Calculated properties

Formula & Symmetry & Theory & Mean atomic volume [A^3/atom] \\
\hline
cubic CeCu6O8I & Fm-3m & DFT (r2SCAN) & 12.7 \\